DFT results

α-cristobalite SiO2(101) slab bearing 4.9 single silanols (≡Si-OH) per square nanometer of surface, band of the O-H stretch of weakly hydrogen-bonded OH bonded to Si (2 modes per cell) at the reacting site before the step O-Ru(C5H5)* + HCOOH → O-Ru(O2CH)* + CpH (earlier: RuCp2 binds at O-H and loses Cp as CpH), supercell cross-section 1.6 nm² / r²SCAN+rVV10 (remark: such values missed their lab check in r2SCAN+rVV10; rough for a hydrogen-bonded group) / Morse-estimated fundamental ν_01 3480 cm-1